First-principles data

1. Cu$_3$YBa$_2$O$_7$ [Pmmm]: vdW-DF-cx site-resolved spin magnetic moment of Cu 0.00 μB